We ran HSE on Ag2CdGeTe2Se2 (C2) and found that its calculated lowest direct bandgap is 0.80 eV and its calculated E_gap with SO coupling is 0.63 eV.
We ran HSE on YTa3O9 (P21/m) and found that its calculated lowest direct bandgap is 5.09 eV and its calculated E_gap with SO coupling is 4.89 eV.